{"formula": "polar o-HfO2 with 6.25% of the cations replaced by Ca and 3.12% of the O sites left vacant as compensation", "case": "(001) film at 0% biaxial strain, one quasi-random Hf30Ca2O62 cell, uniform polarization reversal with the polar and spacer layers swapping roles", "xc": "LDA", "remark": "the same calculation in r2SCAN+rVV10 missed its lab check; real films switch at far lower fields", "intrinsic coercive field from the path's steepest slope (forward) [MV/cm]": 10.3, "intrinsic coercive field from the path's steepest slope (backward) [MV/cm]": 5.0}
{"formula": "hexagonal tantalum mononitride (TaN)", "sg": "No. 187", "case": "Ta-site Mg", "xc": "PBEsol on r2SCAN geometries", "remark": "not checked against measurements", "solution energy (against bulk Mg and bulk Ta) [eV]": 2.48}